First-principles data

| crystal | space group | functional | real part of the dielectric function at 633 nm | imaginary part of the dielectric function at 633 nm |
|---|---|---|---|---|
| CuMgRh₂Y₄ | P4/mmm, no. 123 | r²SCAN | 0.14 | 8.0 |
| TiW₂ | P-3m1, no. 164 | r²SCAN | -0.11 | 22 |